Calculated properties

HSE06 hybrid DFT predicts that Al_In in bixbyite indium(III) oxide (charge +1, spin 1/2, on the In site with 6 O at a mean 2.19 Å, about C2 symmetry, nucleus: In with 6 O at 2.16 to 2.33 Å, 2.33 Å from the atom with the most spin, mean of 2 alike) (remark: the isotropic part lacks core polarization) has an isotropic ¹¹⁵In hyperfine coupling a of -37.5 MHz and an axial ¹¹⁵In hyperfine coupling b (A∥ = a + 2b) of -1.48 MHz. ωB97X-D3(BJ) predicts that gaseous Mo(EtCp)(CO)⁺ (triplet, cation of: carbonyl(ethylcyclopentadienyl)molybdenum) has a shortest Mo-C distance (center to ligand) of 2.043 Å, a longest Mo-C distance (center to ligand) of 2.304 Å and a C-Mo-EtCp angle of 114 degrees. ωB97M-V//r2SCAN+rVV10 predicts that bis(2,4-dimethylpentadienyl)ruthenium adsorbed on dimerized Si(100)-(2×1) surface saturated with one H atom per dimer atom (cell footprint 1.18 nm²) (remark: not checked against measurements; crowded by its periodic images) has a molecular adsorption energy (negative if bound) of -0.72 eV. one-shot HSE06 on r2SCAN+rVV10 orbitals and geometries gives a free-standing (010) film of 6 cation layers cut from monoclinic (P21/c) Hf0.5Zr0.5O2 (Hf and Zr in alternate planes, with 4 H2O taken up on each face per 27 Å² cell) (remark: the same calculation in r2SCAN+rVV10 missed its lab check) a surface energy (mean of both faces, relative to the crystal and free H2O at 0 K) of -0.74 J/m² and an energy change from the bare film (per H2O taken up, negative if favorable) of -0.871 eV. ωB97M-V/SMD//B3LYP-D4 predicts that the first transition state in the aqueous cleavage of the Si-Si bond of Si(OH)3-SiH3 (a cluster model of silicon) by two HF (3 further explicit waters, etchant at 1 mol/L, its parts already together, associative path; at this point: Si-F forms) has a Si-Si Wiberg bond order (bond to the leaving group) of 0.91, an intrinsic atomic orbital charge on the central Si of 1.51 e, an intrinsic atomic orbital charge on the leaving Si of 0.34 e and a Si-F Wiberg bond order (forming bond) of 0.20. rev-vdW-DF2//r2SCAN+rVV10 predicts that the reaction O-H* + Hf(MeCp)2Me(OMe) → O-Hf(MeCp)2(OMe)* + CH4 (Hf(MeCp)2Me(OMe) = methoxo(methyl)bis(methylcyclopentadienyl)hafnium) at a full inhibitor layer of butanethiol (bound by BuSH + OH* → C4H9S* + H2O; 3.3 per nm²) on a-HfO2 with a surface OH coverage of 6.7 per nm² (cell footprint 1.19 nm²) (remark: not checked against measurements; a surface atom is drawn up, over an unknown barrier; one patch of a glass that a learned potential made) has a reaction energy (from the separated reactants to the adsorbed products) of -0.43 eV. harmonic transition-state theory on optB88-vdW//rev-vdW-DF2 gives the reaction HCl* + O* → OH* + Cl* on Rh(111) (remark: the same calculation in rev-vdW-DF2 missed its lab check on barriers; no saddle, as the path falls straight to the products) a log10 of the forward rate constant in s⁻¹ (200 °C, per site at unit coverages) of 11.7, a log10 of the forward rate constant in s⁻¹ (300 °C, per site at unit coverages) of 11.6, a log10 of the forward rate constant in s⁻¹ (400 °C, per site at unit coverages) of 11.5 and a log10 of the backward rate constant in s⁻¹ (300 °C, per site at unit coverages) of 3.5. LAK on r2SCAN geometries gives an O atom (neighbours Ga at 1.98 Å (which has 4 O), Zn at 2.05 Å (4 O), In at 2.16 Å (5 O), In at 2.18 Å (5 O); 2.38 Å from the defect) at an O vacancy holding one H (charge +1; as H on metal; the missing O was bonded to 1 In, 1 Ga and 2 Zn; nearest metals Ga at 1.8 Å, Zn at 2.0 Å, In at 2.1 Å, Zn at 2.7 Å and Zn at 3.0 Å) in amorphous In-Ga-Zn oxide (In:Ga:Zn = 5:1:6) (remark: such values missed their lab check; a learned potential made the glass) a quadrupole coupling C_Q of ¹⁷O of -1.59 MHz and a field-gradient asymmetry η of 0.67.